Within DFT-PBEsol, a 2D slab of PtSe<sub>2</sub> (-1.2% uniaxial strain in its plane, at right angles to a shortest lattice vector) (remark: doubtful: the k-points may have missed a band edge, or a crossing of bands) is found to have an E<sub>vac</sub> − E<sub>CBM</sub> of 4.32 eV.

Within PBE+D3(BJ)-ATM, a 2D slab of Cu<sub>2</sub>SO<sub>4</sub> is found to have an E<sub>vac</sub> − E<sub>CBM</sub> of 3.32 eV.